Compound & Case & Functional & Nearest-neighbour distance dNN of Cl (neighbour: Ge), charge +1 [angstrom] & Δr(Cl) from the lattice site, q = +1 [angstrom] & Nearest-neighbour distance dNN of Cl (neighbour: Ge), charge 0 [angstrom] & Δr(Cl) from the lattice site, q = 0 [angstrom] & Nearest-neighbour distance dNN of Cl (neighbour: Ge), charge -1 [angstrom] & Δr(Cl) from the lattice site, q = -1 [angstrom] \\
\hline
germanium & Cl on a lattice site & HSE06 & 2.50 & 0.49 & 2.54 & 0.97 & 2.38 & 1.43 \\